DFT results

We ran DD-r²SCAN on a B_C center in 3C-silicon carbide (net magnetization 1 μB (q = 0), 0 μB (q = -1)) (remark: such values missed their lab check) and found that its energy released on relaxing charge state 0 from the equilibrium geometry of charge state -1 to its own is 0.36 eV, its Huang–Rhys factor in charge state 0, starting from the geometry of charge state -1 is 5.0, its effective mode energy in charge state 0, one-dimensional 0/-1 configuration coordinate is 64 meV, its energy released on relaxing charge state -1 from the equilibrium geometry of charge state 0 to its own is 0.45 eV, its Huang–Rhys factor in charge state -1, starting from the geometry of charge state 0 is 5.6 and its effective mode energy in charge state -1, one-dimensional 0/-1 configuration coordinate is 75 meV.
When the (N_O–Sn_In) defect complex in IGZO (InGaZnO4) [P2/m] (ordered cation sublattice, sites In(6 O, d̄ = 2.19 Å) and O(3 In + 1 Zn, d̄ = 2.12 Å), M = 2 μB at q = +2 and 1 μB at q = +1, metastable state for q = +1) is calculated with HISS (remark: one charge is never the lowest (negative U); the pair isn't bound at some charges; such values missed their lab check), the energy released on relaxing charge state +2 from the equilibrium geometry of charge state +1 to its own is 1.07 eV, the Huang–Rhys factor in charge state +2, starting from the geometry of charge state +1 is 39, the effective mode energy in charge state +2, one-dimensional +2/+1 configuration coordinate is 23 meV, the energy released on relaxing charge state +1 from the equilibrium geometry of charge state +2 to its own is 1.33 eV, the Huang–Rhys factor in charge state +1, starting from the geometry of charge state +2 is 40 and the effective mode energy in charge state +1, one-dimensional +2/+1 configuration coordinate is 29 meV.
When a V_P center in gallium phosphide (GaP) (net magnetization 0 μB (q = +3), 1 μB (q = +2)) is calculated with HISS (remark: one charge is never the lowest (negative U); such values missed their lab check), the energy released on relaxing charge state +3 from the equilibrium geometry of charge state +2 to its own is 0.46 eV, the Huang–Rhys factor in charge state +3, starting from the geometry of charge state +2 is 29, the effective mode energy in charge state +3, one-dimensional +3/+2 configuration coordinate is 15 meV, the energy released on relaxing charge state +2 from the equilibrium geometry of charge state +3 to its own is 0.35 eV, the Huang–Rhys factor in charge state +2, starting from the geometry of charge state +3 is 24 and the effective mode energy in charge state +2, one-dimensional +3/+2 configuration coordinate is 14 meV.
We ran HISS on the (Ga_Al–H_i) defect complex in alpha-alumina (net magnetization 0 μB (q = -1), 1 μB (q = -2)) (remark: from an extrapolated curve; such values missed their lab check) and found that its energy released on relaxing charge state -2 from the equilibrium geometry of charge state -1 to its own is 1.91 eV and its Huang–Rhys factor in charge state -2, starting from the geometry of charge state -1 is 35.
When the (Ge_Si–Pt_Si) defect complex in silicon (Si) (net magnetization 1 μB (q = +1), 0 μB (q = 0)) is calculated with DD-r²SCAN (remark: the spin is unsure; the pair isn't bound at some charges; such values missed their lab check), the energy released on relaxing charge state +1 from the equilibrium geometry of charge state 0 to its own is 0.15 eV, the Huang–Rhys factor in charge state +1, starting from the geometry of charge state 0 is 14, the effective mode energy in charge state +1, one-dimensional +1/0 configuration coordinate is 10 meV, the energy released on relaxing charge state 0 from the equilibrium geometry of charge state +1 to its own is 0.17 eV, the Huang–Rhys factor in charge state 0, starting from the geometry of charge state +1 is 11 and the effective mode energy in charge state 0, one-dimensional +1/0 configuration coordinate is 16 meV.
When Al on Ga's site next to a vacancy of O in β-Ga2O3 [C2/m] (on the O site with 3 Ga neighbours at a mean 1.91 Å and the Ga site with 6 O neighbours at a mean 2.00 Å, net spin 0 μB at charge +2 and 1 μB at charge +1, in a metastable form at charge +2) is calculated with HISS (remark: one charge is never the lowest (negative U); the pair isn't bound at some charges; such values missed their lab check), the energy released on relaxing charge state +2 from the equilibrium geometry of charge state +1 to its own is 1.99 eV.
When the (C_Ge–C_Ge) defect complex in germanium (Ge) (M_tot = 0 μ_B at q = -2, M_tot = 1 μ_B at q = -3, metastable state at q = -2) is calculated with HISS (remark: a lower electronic state was found; the pair isn't bound at some charges; such values missed their lab check), the energy released on relaxing charge state -2 from the equilibrium geometry of charge state -3 to its own is 0.17 eV, the Huang–Rhys factor in charge state -2, starting from the geometry of charge state -3 is 9.0, the effective mode energy in charge state -2, one-dimensional -2/-3 configuration coordinate is 19 meV, the energy released on relaxing charge state -3 from the equilibrium geometry of charge state -2 to its own is 0.19 eV, the Huang–Rhys factor in charge state -3, starting from the geometry of charge state -2 is 9.3 and the effective mode energy in charge state -3, one-dimensional -2/-3 configuration coordinate is 20 meV.
When N on O's site in monoclinic ZrO2 [P21/c] (on the O site with 4 Zr neighbours at a mean 2.21 Å, net spin 1 μB at charge 0 and 0 μB at charge -1, in a metastable form at charge 0) is calculated with HISS (remark: one charge is never the lowest (negative U); such values missed their lab check), the energy released on relaxing charge state 0 from the equilibrium geometry of charge state -1 to its own is 1.24 eV, the Huang–Rhys factor in charge state 0, starting from the geometry of charge state -1 is 31, the effective mode energy in charge state 0, one-dimensional 0/-1 configuration coordinate is 35 meV, the energy released on relaxing charge state -1 from the equilibrium geometry of charge state 0 to its own is 1.38 eV, the Huang–Rhys factor in charge state -1, starting from the geometry of charge state 0 is 30 and the effective mode energy in charge state -1, one-dimensional 0/-1 configuration coordinate is 42 meV.